Task: estimate the optB88-vdW//r2SCAN+rVV10 result for HfCl4 adsorbed on a full inhibitor layer of CF3COOH (bound by CF3COOH + OH* → C2O2F3* + H2O; 3.4 per nm²) on amorphous SiO2 with 4.1 OH per nm² (1.45 nm² cell) (remark: not checked against measurements; one patch of a glass that a learned potential made; the slab has a lower form).
Answer: molecular E_ads, negative for exothermic adsorption -0.77 eV